| Compound | Symmetry | Case | Functional | Calculated band-gap energy [eV] |
|---|---|---|---|---|
| tetragonal Sc4AsTe3 | I4/mmm | (100) surface, 8.5 Å slab | DFT (LDA) | 0.00 |
| tetragonal NaMg2AlS4 | I-42m | - | WC | 3.28 |